monoclinic C₁₃H₈ClCuN₅O [P2₁/m, #11] / r²SCAN+rVV10 / average partial charge on copper by Bader partitioning: 1.06 e / average partial charge on carbon by Bader partitioning: 0.49 e / average partial charge on oxygen by Bader partitioning: -1.24 e / average partial charge on nitrogen by Bader partitioning: -1.29 e / average partial charge on hydrogen by Bader partitioning: 0.12 e / average partial charge on chlorine by Bader partitioning: -0.65 e
tetragonal Zr₃Pd₂Al [P4/mmm, #123] / DFT-r2SCAN / lightness (L*): 77 / a* coordinate in CIELAB color space: 1 / CIELAB b* (+ yellow, − blue): 4 / colour coordinate C* (CIELAB): 4
C4H5LiO6 [P21] / r²SCAN with spin–orbit coupling / valence-band spin splitting: 0.00 meV / conduction-band spin splitting: 0.00 meV
monoclinic AgSnVO₅ [C2/c, #15] / DFT-r2SCAN / occupation n_4d per Ag atom: 9.9 / Ag 4d-band center vs. VBM (occupied states): -1.27 eV / occupation n_5s per Sn atom: 0.6 / Sn 5s-band center vs. VBM (occupied states): -7.47 eV / occupation n_5p per Sn atom: 0.8 / Sn 5p-band center vs. VBM (occupied states): -5.03 eV
orthorhombic SrGa₂Al₄ [Cmmm, #65] / DFT-r2SCAN / volume-normalised absorption cross-section of a small spherical particle in water over 400–700 nm: 8.7 μm²/μm³ / volume-normalised absorption cross-section of a small spherical particle in water over 700–1350 nm: 3.5 μm²/μm³
CsRbAgBi [Ama2] / r²SCAN shifted to the HSE06 gap with spin–orbit coupling / computed absorption onset relative to the band gap: 0.45 eV / lowest photon energy with direct absorption coefficient α_dir ≥ 10 μm⁻¹: 1.83 eV / direct optical absorption coefficient α at λ = 589 nm: 26 per μm / limiting efficiency of a 0.5-micrometre-thick solar cell based on the direct absorption spectrum: 21.0 %
trigonal Pa₂O₂Se [P3̄m1, #164] / DFT-r2SCAN / density of states at the Fermi energy including spin-orbit interaction: 1.28 per eV per atom
monoclinic Na₃BP₂ [P2₁/c, #14] / r²SCAN shifted to the HSE06 gap / long-wavelength refractive index: 2.26 / high-frequency dielectric constant: 5.12 / refractive index at 589 nm: 2.53 / long-wavelength birefringence: 0.533 / birefringence Δn at 589 nm: 0.787 / Vd: 5.2
monoclinic SrRhSb [P2₁/c, #14] / DFT-HSE06 / computed electronic band gap: 0.00 eV
monoclinic Sc₄GeSbSe₂ [P2/m, #10] / DFT-r2SCAN / stiffness coefficient c11: 138 GPa / stiffness coefficient c12: 43.5 GPa / stiffness coefficient c13: 51.5 GPa / stiffness coefficient c22: 141 GPa / stiffness coefficient c23: 51.3 GPa / stiffness coefficient c33: 131 GPa
hexagonal La₈CoGa₃ [P6₃mc, #186] / DFT-r2SCAN / ΔHf: -0.39 eV per atom
tetragonal V₄FeGe₃ [I4/mcm, #140] / DFT-r2SCAN / occupation n_4p per Ge atom: 3.2 / centre of gravity of the occupied Ge 4p states with respect to the Fermi energy: -3.87 eV